Computed values

Compound; Space group; Case; Theory; Surface energy [J/m2]
Ce2InO2; I4/mmm; (105) surface; r2SCAN; 0.85
ErCuPb; P63mc; (10-13) face; r2SCAN; 1.27
CsPI3; P21/c; (110) face; r2SCAN+rVV10; 0.17
Li2Cu3Ga; R-3m; (01-12) surface; PBEsol; 1.07